Computed values

r2SCAN gives tetragonal Mo5Si3 (space group I4/mcm) (W5Si3-type structure, in tension along [100], other stresses relaxed) a lowest zone-centre optical phonon frequency at 15% tensile strain, negative if imaginary of 1.70 THz.
r2SCAN predicts that cubic BaF2 (space group Fm-3m) (fluorite-type structure, in shear on (001) along [100], other stresses relaxed) has a min. phonon freq. (21% shear strain, small-supercell q-points, excl. Γ acoustic modes, imaginary if < 0) of 1.46 THz and a min. phonon freq. (28% shear strain, small-supercell q-points, excl. Γ acoustic modes, imaginary if < 0) of 0.72 THz.
PBEsol gives cubic Ni3Al (space group Pm-3m) (L12 structure, in shear on (111) along [1-10], other stresses relaxed) a min. phonon freq. (10.5% shear strain, small-supercell q-points, excl. Γ acoustic modes, imaginary if < 0) of 1.85 THz.
r2SCAN predicts that tetragonal NbAl3 (space group I4/mmm) (D022 structure, under a constant hydrostatic pressure of 8 GPa, in tension along [001], other stresses relaxed, stress and strain counted from the hydrostatic state) has a lowest phonon frequency at 15% tensile strain (small-supercell wavevectors, translational modes excluded, negative if imaginary) of 2.20 THz and a lowest phonon frequency at 17.5% tensile strain (small-supercell wavevectors, translational modes excluded, negative if imaginary) of 0.31 THz.